Simulation summary

Formula; Symmetry; Theory; Result
Ca2AuGe; P4/mmm, no. 123; r²SCAN; "unscreened plasma frequency 4.47 eV; v_F,rms 6.61 ×10⁵ m/s; ρ_0 × λ 18.0 ×10⁻¹⁶ Ω m²; minimum plasma energy ħω_p 3.43 eV; ħω_p (max) 6.03 eV; resistivity–mean free path product along the best axis 11.8 ×10⁻¹⁶ Ω m²"
Sc3Ni8Bi; P3m1, no. 156; r²SCAN; "unscreened plasma frequency 1.42 eV; v_F,rms 1.35 ×10⁵ m/s; ρ_0 × λ 37.0 ×10⁻¹⁶ Ω m²; minimum plasma energy ħω_p 1.28 eV; ħω_p (max) 1.67 eV; resistivity–mean free path product along the best axis 28.2 ×10⁻¹⁶ Ω m²"
Sc12Ni6Pd; Im-3, no. 204; r²SCAN; "unscreened plasma frequency 1.42 eV; v_F,rms 1.33 ×10⁵ m/s; ρ_0 × λ 36.4 ×10⁻¹⁶ Ω m²; transport spin polarization P_t -28 %"
Y2FeIr4B4; Fmmm, no. 69; r²SCAN; "unscreened plasma frequency 2.82 eV; v_F,rms 4.87 ×10⁵ m/s; ρ_0 × λ 31.1 ×10⁻¹⁶ Ω m²; minimum plasma energy ħω_p 2.68 eV; ħω_p (max) 2.91 eV; resistivity–mean free path product along the best axis 28.2 ×10⁻¹⁶ Ω m²"